First-principles data

HISS predicts that O vacancy with added H near the amorphous SiO2/amorphous InGaZnO4 interface (1.3 Å into the amorphous InGaZnO4 from interface 1) (remark: one site in one model; one charge is only metastable; the glass itself may hold the carrier; the passivant doesn't stay bonded at the defect; includes a wider rearrangement of the stack; the same calculation in HSE06 missed its lab check) has an Et − Ev (+3/+2), a-InGaZnO4 of 3.91 eV.